First-principles data

Calculations on oxygen-vacancy–chlorine complex near the interface of an amorphous SiO2 film on amorphous InGaZnO4 (6.4 Å deep in a-InGaZnO4, measured from interface 1) with HSE06 (remark: one site in one model; not checked against measurements) yield a binding energy (positive if bound) relative to a free Cl atom (charge +1 before and after) of 3.71 eV.
With r²SCAN, we obtain for a Si dangling bond (backed by three Si) with added Cl near the interface of nitrided SiO2 on Si(001) (1.4 angstroms inside the silicon from interface 1) (remark: one site in one model; the site was built around H, so may be tight; a lower structure may be missing; not checked against measurements) a binding energy (positive if bound) relative to a free Cl atom (charge 0 before and after) of 3.88 eV, a binding energy (positive if bound) relative to a free Cl atom (Fermi level at the VBM of Si) of 3.88 eV, a binding energy (positive if bound) relative to a free Cl atom (Fermi level at mid-gap of Si) of 3.88 eV and a binding energy (positive if bound) relative to a free Cl atom (Fermi level at the CBM of Si) of 3.69 eV.